Calculated properties

ordered BaZr0.5Ti0.5O3 (Amm2, #38), +2.25% shear strain between [010] and [100]
functional: LDA
mean electron effective mass: 0.71 electron masses

GeSc2Se2Te2 (Imm2)
functional: PBE
remark: doubtful: the gap is so narrow that the bands may be inverted
mean electron effective mass: 0.45 electron masses

tantalum niobium oxide (TaNbO5) (Pmc21, #26)
functional: AM05
remark: doubtful
mean electron effective mass: 0.72 electron masses

silicon dioxide (Ima2, #46)
functional: PBEsol
mean electron effective mass: 0.61 electron masses
lab value: SiO2 (amorphous): electron mass = 0.5 m_e (film, tunnelling effective mass, thermally grown thin oxide, Fowler-Nordheim tunnelling)

ordered Mg0.5Hg0.5F2 (Cmmm, #65)
functional: LDA
mean electron effective mass: 0.47 electron masses

scheelite-type thorium orthogermanate, -1.5% biaxial strain in the (001) plane
functional: r²SCAN
mean electron effective mass: 0.69 electron masses

AgInI2, sheet, +1.6% uniaxial strain along a shortest lattice vector
functional: PBE
remark: doubtful: the k-points may have missed a band edge, or a crossing of bands
mean electron effective mass: 0.60 electron masses

ScGa2AlO6 (R3), +1.2% uniaxial strain along [0001]
functional: GLLB-SC
mean electron effective mass: 0.42 electron masses

ordered ZnSn0.5Ge0.5O3 (R3, #146), +3% uniaxial strain along [0001]
functional: PBEsol+D3(BJ)
mean electron effective mass: 0.19 electron masses

strontium titanium tin oxide (Sr2TiSnO6) (Pmm2, #25), at 7.5 GPa
functional: r2SCAN+D3(BJ)-ATM
remark: doubtful
mean electron effective mass: 0.76 electron masses

ZrGeO4 (Pmn21), +3% biaxial strain in the (100) plane, other dimensions held
functional: LDA
mean electron effective mass: 0.36 electron masses

ordered Cd0.2Zn0.8S (R3m, #160)
functional: LDA
mean electron effective mass: 0.15 electron masses